Compound & Space group & System & Method & Remark & Electron affinity (EA) [eV] & measured \\
\hline
(010)-oriented orthorhombic GeSi$_{4}$Sn surface & Imm2 & 6.0 Å film, hydrogen-capped & LDA & - & 3.4 & - \\
(11$\bar{2}$0)-oriented trigonal GeSi$_{2}$Sn surface & P3m1 & 6.2 Å film, hydrogen-capped & PBE & - & 3.1 & - \\
Cd3ZnSe4 & Cm & (010) surface, 6.3 Å film & PBEsol & - & 4.0 & - \\
(101)-oriented tetragonal barium indium oxide Ba$_{3}$In$_{2}$O$_{6}$ surface & I4/mmm & 4.1 Å film & PBE & - & 2.8 & - \\
(001)-oriented B1 ClLi surface & - & 15.4 Å film & HSE06 & - & 1.0 & - \\
calcium fluoride CaF$_{2}$ & - & (111)-oriented slab, about 9 Å thick, with Br for the outermost F & r²SCAN & - & 3.1 & - \\
(11$\bar{2}$0)-oriented hexagonal CdTe surface & P6$_{3}$mc & 6.9 Å film & HSE06 & - & 3.3 & CdTe (zinc blende, F-43m): electron affinity = 4.3 eV \\
(11$\bar{2}$0)-oriented trigonal CdSeTeZn surface & P3m1 & 8.5 Å film & PBE+D3(BJ) & - & 3.8 & - \\
(11$\bar{2}$0)-oriented trigonal Al$_{3}$As$_{2}$P surface & P3m1 & 8.0 Å film & HSE06 & - & 4.0 & - \\
orthorhombic tridymite (SiO2) & C2221 & (110) surface, 4.4 Å film & PBE & - & 3.0 & SiO2 (phase not stated): electron affinity = 0.9 eV \\
AsGaInN & - & (11$\bar{2}$0)-oriented slab, about 7 Å thick (on the ordered crystal's own axes), with P for the outermost As & LDA & - & 4.6 & - \\
Be2Cd3S4Te & I-4m2 & (100) surface, 3.9 Å film & r²SCAN+D3(BJ) & - & 2.8 & - \\
Al6Te2SSe3 & - & Sb substituting for Se (site 2 of 2) in a sheet, 1 in 9 & PBE & doubtful & 4.9 & - \\
trigonal SSeW & P3m1 & two-dimensional structure, 2 layers & PBE+SOC & - & 3.4 & - \\
(110)-oriented thortveitite-type In$_{2}$O$_{7}$Si$_{2}$ surface & - & 5.2 Å film & PW91 & - & 5.2 & - \\
(100)-oriented monoclinic indium scandium oxide InScO$_{3}$ surface & C2/m & 23.0 Å film & PBEsol & - & 4.1 & - \\
(10$\bar{1}$0)-oriented hexagonal magnesium cadmium selenide MgCdSe$_{2}$ surface & P6$_{3}$mc & 3.7 Å film & PBE & - & 3.6 & - \\
(001)-oriented tetragonal cesium cadmium fluoride Cs$_{2}$CdF$_{4}$ surface & I4/mmm & 14.9 Å film & HSE06 & - & 1.1 & - \\
cesium chloride CsCl & - & (001)-oriented slab, about 11 Å thick & rSCAN & - & 0.9 & - \\
(11$\bar{2}$0)-oriented rhombohedral scandium silver sulfide ScAgS$_{2}$ surface & R3m & 7.4 Å film & PBEsol & - & 4.0 & - \\
(0001)-oriented beta-N$_{4}$Sn$_{3}$ surface & P6$_{3}$/m & 6.9 Å film & HSEsol & - & 5.0 & - \\
(11$\bar{2}$0)-oriented wurtzite AlAs surface & - & 12.0 Å film & PBEsol & - & 3.9 & AlAs (F-43m): electron affinity = 3.5 eV (300 K) \\
(110)-oriented orthorhombic GeO$_{4}$Si surface & C222$_{1}$ & 15.2 Å film & RPBE & - & 3.6 & - \\
(11$\bar{2}$0)-oriented rhombohedral magnesium zinc sulfide MgZn$_{4}$S$_{5}$ surface & R3m & 7.8 Å film & r²SCAN+rVV10 & - & 3.2 & - \\